{"formula": "ScTiSnN", "sg": "P-3m1", "xc": "HSE06 hybrid DFT", "remark": "without LO-TO splitting", "maximum zone-center phonon frequency (no LO-TO splitting) [cm⁻¹]": 553}
{"formula": "MoIrSi", "sg": "Imma", "case": "on the lattice of MoIrAl", "xc": "rVV10", "mean density of states in a window of roughly ±0.2 eV centred on EF [states/eV per atom]": 0.576}